Simulation summary

Within r2SCAN + SOC, V2S3 (P21/m) is found to have a MAE density of 0.063 MJ/m³ and a MCA energy of 0.017 meV per magnetic atom. GaCrTaO₆ (P4₂nm) was studied in r2SCAN + SOC, where its MAE density equals 0.031 MJ/m³ and its MCA energy equals 0.018 meV per magnetic atom.